Computed values

HSE06 gives RuWO4 (I41md, tetragonal) (remark: doubtful: it includes the strain energy of another functional's geometry) an E_f of -1.7 eV per atom.

optPBE-vdW gives carbon oxysulfide (COS) (R3m, rhombohedral) (at a pressure of 8 GPa) a theoretical minimum direct energy gap of 3.885 eV.

HLE16 gives PdSeBr (C2/m, monoclinic) an electron effective mass of 0.64 mₑ.

r²SCAN predicts that UAg2 (Cmcm) has a theoretical energy gap of 0.0 eV.